Task: estimate the rev-vdW-DF2 on r2SCAN+rVV10 geometries result for the reaction B-N + HBr → B-Br + H-N of one molecule with one B-N bond in a-BN with sp² hybridization (averaged over 3 representative bonds) (remark: the same calculation in r2SCAN+rVV10 missed its lab check on reaction energies; the glass is a bond-switching model; many such bonds gave no path; at some sites the attacked bond doesn't fully break).
Answer: overall reaction energy from the free gas molecule and guest-free glass to the product (negative if downhill) 1.32 eV

Q: What does DD-PBE0 on HSE06 geometries give for Hf on the Al site adjacent to Hf on the Al site (Hf_Al–Hf_Al) in corundum (Al2O3) (charge -1, spin 1/2, about Ci symmetry, nucleus: Hf with 6 O at 2.07 to 2.21 Å, part of the defect and with the most spin, mean of 2 alike) (remark: hardly checked against measurements for such a metal; the orbital term is left out, and may be large; the isotropic part lacks core polarization)?
A: The isotropic component of the ¹⁷⁷Hf hyperfine tensor is 14.5 MHz and the ¹⁷⁷Hf dipolar HFC A_dip (A∥ = A_iso + 2A_dip) is -8.71 MHz.